With scalar-relativistic ωB97M-V, we obtain for an isolated system of one neutral krypton atom and one neutral gold atom (lowest electronic state found, relative to the separate atoms) (remark: not checked against measurements) an interaction energy (0.8 Å apart) of 628.3 eV, an interaction energy (0.9 Å apart) of 386.7 eV, an interaction energy (1 Å apart) of 240.6 eV, an interaction energy (1.1 Å apart) of 152.3 eV, an interaction energy (1.2 Å apart) of 97.96 eV and an interaction energy (1.3 Å apart) of 63.82 eV.
Calculations on an isolated system of one neutral lanthanum atom and one neutral bismuth atom (lowest electronic state found, relative to the separate atoms) with scalar-relativistic ωB97M-V (remark: not checked against measurements; lacks spin-orbit coupling, which matters here) yield an interaction energy (2 Å apart) of 7.994 eV, an interaction energy (2.2 Å apart) of 2.103 eV, an interaction energy (2.4 Å apart) of -0.842 eV and an interaction energy (2.6 Å apart) of -2.023 eV.
With scalar-relativistic CCSD(T), we obtain for an isolated system of one neutral cesium atom and one neutral platinum atom (lowest electronic state found, relative to the separate atoms) (remark: not checked against measurements; less sure, as one determinant describes the pair poorly) an interaction energy (0.8 Å apart) of 888.7 eV and an interaction energy (0.9 Å apart) of 555.5 eV.
With scalar-relativistic PBE0, we obtain for an isolated system of one neutral xenon atom and one neutral tantalum atom (lowest electronic state found, relative to the separate atoms) (remark: not checked against measurements; lacks spin-orbit coupling, which matters here) an interaction energy (2 Å apart) of 6.857 eV, an interaction energy (2.2 Å apart) of 3.108 eV, an interaction energy (2.4 Å apart) of 1.394 eV, an interaction energy (2.6 Å apart) of 0.654 eV, an interaction energy (2.8 Å apart) of 0.325 eV and an interaction energy (3 Å apart) of 0.171 eV.
With scalar-relativistic Hartree-Fock, we obtain for an isolated system of one neutral fluorine atom and one neutral indium atom (lowest electronic state found, relative to the separate atoms) (remark: not checked against measurements) an interaction energy (0.5 Å apart) of 887.8 eV, an interaction energy (0.6 Å apart) of 496.6 eV, an interaction energy (0.7 Å apart) of 292.8 eV, an interaction energy (0.8 Å apart) of 179.6 eV, an interaction energy (0.9 Å apart) of 113.8 eV and an interaction energy (1 Å apart) of 73.60 eV.
Calculations on an isolated system of one neutral lithium atom and one neutral neon atom (lowest electronic state found, relative to the separate atoms) with scalar-relativistic r2SCAN (remark: not checked against measurements) yield an interaction energy (1.2 Å apart) of 3.447 eV, an interaction energy (1.3 Å apart) of 2.100 eV, an interaction energy (1.4 Å apart) of 1.299 eV, an interaction energy (1.5 Å apart) of 0.825 eV, an interaction energy (1.6 Å apart) of 0.545 eV and an interaction energy (1.8 Å apart) of 0.279 eV.
Calculations on an isolated system of one neutral silicon atom and one neutral copper atom (lowest electronic state found, relative to the separate atoms) with scalar-relativistic MP2 (remark: not checked against measurements) yield an interaction energy (1.1 Å apart) of 33.45 eV, an interaction energy (1.2 Å apart) of 20.79 eV, an interaction energy (1.3 Å apart) of 12.72 eV, an interaction energy (1.4 Å apart) of 7.414 eV, an interaction energy (1.5 Å apart) of 3.730 eV and an interaction energy (1.6 Å apart) of 1.224 eV.
With scalar-relativistic CCSD(T), we obtain for an isolated system of one neutral carbon atom and one neutral cobalt atom (lowest electronic state found, relative to the separate atoms) (remark: not checked against measurements) an interaction energy (1.4 Å apart) of -2.906 eV.
With scalar-relativistic MP2, we obtain for an isolated system of one neutral aluminum atom and one neutral germanium atom (lowest electronic state found, relative to the separate atoms) (remark: not checked against measurements) an interaction energy (1.8 Å apart) of 0.897 eV, an interaction energy (2 Å apart) of -1.142 eV and an interaction energy (2.2 Å apart) of -2.133 eV.
Calculations on an isolated system of one neutral cesium atom and one neutral lutetium atom (lowest electronic state found, relative to the separate atoms) with scalar-relativistic r2SCAN (remark: not checked against measurements) yield an interaction energy (0.9 Å apart) of 466.3 eV, an interaction energy (1 Å apart) of 301.6 eV, an interaction energy (1.1 Å apart) of 199.5 eV, an interaction energy (1.2 Å apart) of 134.8 eV, an interaction energy (1.3 Å apart) of 92.78 eV and an interaction energy (1.4 Å apart) of 64.18 eV.
With scalar-relativistic r2SCAN, we obtain for an isolated system of one neutral chlorine atom and one neutral tin atom (lowest electronic state found, relative to the separate atoms) (remark: not checked against measurements) an interaction energy (0.6 Å apart) of 913.0 eV, an interaction energy (0.7 Å apart) of 543.0 eV, an interaction energy (0.8 Å apart) of 328.6 eV, an interaction energy (0.9 Å apart) of 207.4 eV, an interaction energy (1 Å apart) of 136.0 eV and an interaction energy (1.1 Å apart) of 91.09 eV.
Calculations on an isolated system of one neutral arsenic atom and one neutral barium atom (lowest electronic state found, relative to the separate atoms) with scalar-relativistic r2SCAN (remark: not checked against measurements) yield an interaction energy (2.2 Å apart) of -0.650 eV and an interaction energy (2.4 Å apart) of -1.848 eV.
With scalar-relativistic Hartree-Fock, we obtain for an isolated system of one neutral tungsten atom and one neutral rhenium atom (lowest electronic state found, relative to the separate atoms) (remark: not checked against measurements) an interaction energy (1 Å apart) of 274.7 eV.
Calculations on an isolated system of one neutral strontium atom and one neutral bismuth atom (lowest electronic state found, relative to the separate atoms) with scalar-relativistic CCSD(T) (remark: not checked against measurements) yield an interaction energy (1 Å apart) of 298.2 eV.
Calculations on an isolated system of one neutral zinc atom and one neutral barium atom (lowest electronic state found, relative to the separate atoms) with scalar-relativistic LDA (remark: not checked against measurements) yield an interaction energy (2.2 Å apart) of 2.272 eV, an interaction energy (2.4 Å apart) of 1.252 eV, an interaction energy (2.6 Å apart) of 0.614 eV, an interaction energy (2.8 Å apart) of 0.306 eV, an interaction energy (3 Å apart) of 0.089 eV and an interaction energy (3.25 Å apart) of -0.136 eV.
With scalar-relativistic CCSD(T), we obtain for an isolated system of one neutral zirconium atom and one neutral gold atom (lowest electronic state found, relative to the separate atoms) (remark: not checked against measurements) an interaction energy (2.2 Å apart) of -1.451 eV.
Calculations on an isolated system of one neutral boron atom and one neutral technetium atom (lowest electronic state found, relative to the separate atoms) with scalar-relativistic LDA (remark: not checked against measurements) yield an interaction energy (0.9 Å apart) of 50.90 eV, an interaction energy (1 Å apart) of 28.25 eV, an interaction energy (1.1 Å apart) of 13.95 eV, an interaction energy (1.2 Å apart) of 5.285 eV, an interaction energy (1.3 Å apart) of 0.124 eV and an interaction energy (1.4 Å apart) of -2.907 eV.
Calculations on an isolated system of one neutral germanium atom and one neutral platinum atom (lowest electronic state found, relative to the separate atoms) with scalar-relativistic Hartree-Fock (remark: not checked against measurements) yield an interaction energy (0.8 Å apart) of 511.4 eV and an interaction energy (0.9 Å apart) of 314.8 eV.
Calculations on an isolated system of one neutral sodium atom and one neutral cadmium atom (lowest electronic state found, relative to the separate atoms) with scalar-relativistic PBE0 (remark: not checked against measurements) yield an interaction energy (3 Å apart) of -0.078 eV.
With scalar-relativistic Hartree-Fock, we obtain for an isolated system of one neutral molybdenum atom and one neutral tin atom (lowest electronic state found, relative to the separate atoms) (remark: not checked against measurements) an interaction energy (0.35 Å apart) of 8327.8 eV, an interaction energy (0.4 Å apart) of 5711.0 eV, an interaction energy (0.45 Å apart) of 4088.0 eV, an interaction energy (0.5 Å apart) of 3031.8 eV, an interaction energy (0.6 Å apart) of 1749.8 eV and an interaction energy (0.7 Å apart) of 1021.6 eV.
Calculations on an isolated pair of neutral S and Sn atoms (lowest electronic state found, relative to the separate atoms) with scalar-relativistic LDA (remark: not checked against measurements) yield an interaction energy (0.6 Å apart) of 857.0 eV, an interaction energy (0.7 Å apart) of 513.1 eV, an interaction energy (0.8 Å apart) of 307.6 eV, an interaction energy (0.9 Å apart) of 190.1 eV, an interaction energy (1 Å apart) of 121.5 eV and an interaction energy (1.1 Å apart) of 79.28 eV.
With scalar-relativistic CCSD(T), we obtain for an isolated pair of neutral Ga and Sb atoms (lowest electronic state found, relative to the separate atoms) (remark: not checked against measurements) an interaction energy (2.4 Å apart) of -1.348 eV.
Calculations on an isolated system of one neutral gallium atom and one neutral strontium atom (lowest electronic state found, relative to the separate atoms) with scalar-relativistic LDA (remark: not checked against measurements) yield an interaction energy (0.6 Å apart) of 1052.2 eV, an interaction energy (0.7 Å apart) of 580.3 eV, an interaction energy (0.8 Å apart) of 339.7 eV, an interaction energy (0.9 Å apart) of 210.8 eV, an interaction energy (1 Å apart) of 136.4 eV and an interaction energy (1.1 Å apart) of 90.39 eV.
With scalar-relativistic PBE0, we obtain for an isolated system of one neutral beryllium atom and one neutral antimony atom (lowest electronic state found, relative to the separate atoms) (remark: not checked against measurements) an interaction energy (0.4 Å apart) of 832.3 eV, an interaction energy (0.45 Å apart) of 619.0 eV, an interaction energy (0.5 Å apart) of 471.9 eV, an interaction energy (0.6 Å apart) of 280.0 eV, an interaction energy (0.7 Å apart) of 168.5 eV and an interaction energy (0.8 Å apart) of 104.1 eV.
With scalar-relativistic r2SCAN, we obtain for an isolated system of one neutral indium atom and one neutral xenon atom (lowest electronic state found, relative to the separate atoms) (remark: not checked against measurements) an interaction energy (0.35 Å apart) of 9599.5 eV, an interaction energy (0.4 Å apart) of 6714.8 eV, an interaction energy (0.45 Å apart) of 4865.7 eV, an interaction energy (0.5 Å apart) of 3602.8 eV, an interaction energy (0.6 Å apart) of 2034.8 eV and an interaction energy (0.7 Å apart) of 1198.0 eV.
With scalar-relativistic ωB97M-V, we obtain for an isolated system of one neutral titanium atom and one neutral manganese atom (lowest electronic state found, relative to the separate atoms) (remark: not checked against measurements) an interaction energy (0.5 Å apart) of 1028.6 eV, an interaction energy (0.6 Å apart) of 528.9 eV, an interaction energy (0.7 Å apart) of 280.1 eV, an interaction energy (0.8 Å apart) of 154.5 eV, an interaction energy (0.9 Å apart) of 88.23 eV and an interaction energy (1 Å apart) of 50.92 eV.
Calculations on an isolated system of one neutral sulfur atom and one neutral silver atom (lowest electronic state found, relative to the separate atoms) with scalar-relativistic Hartree-Fock (remark: not checked against measurements) yield an interaction energy (2 Å apart) of 0.136 eV and an interaction energy (2.2 Å apart) of -0.841 eV.
With scalar-relativistic ωB97M-V, we obtain for an isolated system of one neutral molybdenum atom and one neutral rhodium atom (lowest electronic state found, relative to the separate atoms) (remark: not checked against measurements) an interaction energy (0.3 Å apart) of 11117.6 eV, an interaction energy (0.35 Å apart) of 7624.3 eV, an interaction energy (0.4 Å apart) of 5310.8 eV, an interaction energy (0.45 Å apart) of 3740.8 eV, an interaction energy (0.5 Å apart) of 2723.3 eV and an interaction energy (0.6 Å apart) of 1550.0 eV.
Calculations on an isolated system of one neutral aluminum atom and one neutral chromium atom (lowest electronic state found, relative to the separate atoms) with scalar-relativistic Hartree-Fock (remark: not checked against measurements) yield an interaction energy (1 Å apart) of 68.89 eV, an interaction energy (1.1 Å apart) of 45.15 eV, an interaction energy (1.2 Å apart) of 30.34 eV, an interaction energy (1.3 Å apart) of 20.72 eV, an interaction energy (1.4 Å apart) of 14.56 eV and an interaction energy (1.5 Å apart) of 10.40 eV.
With scalar-relativistic Hartree-Fock, we obtain for an isolated system of one neutral niobium atom and one neutral xenon atom (lowest electronic state found, relative to the separate atoms) (remark: not checked against measurements) an interaction energy (0.35 Å apart) of 8539.0 eV, an interaction energy (0.4 Å apart) of 5875.7 eV, an interaction energy (0.45 Å apart) of 4232.6 eV, an interaction energy (0.5 Å apart) of 3154.5 eV, an interaction energy (0.6 Å apart) of 1826.1 eV and an interaction energy (0.7 Å apart) of 1069.0 eV.
Calculations on an isolated system of one neutral sodium atom and one neutral xenon atom (lowest electronic state found, relative to the separate atoms) with scalar-relativistic MP2 (remark: not checked against measurements) yield an interaction energy (3.25 Å apart) of 0.130 eV, an interaction energy (3.5 Å apart) of 0.076 eV and an interaction energy (3.75 Å apart) of 0.042 eV.
With scalar-relativistic PBE0, we obtain for an isolated system of one neutral chromium atom and one neutral gold atom (lowest electronic state found, relative to the separate atoms) (remark: not checked against measurements) an interaction energy (0.7 Å apart) of 736.0 eV, an interaction energy (0.8 Å apart) of 424.9 eV, an interaction energy (0.9 Å apart) of 255.0 eV, an interaction energy (1 Å apart) of 157.4 eV, an interaction energy (1.1 Å apart) of 99.07 eV and an interaction energy (1.2 Å apart) of 63.66 eV.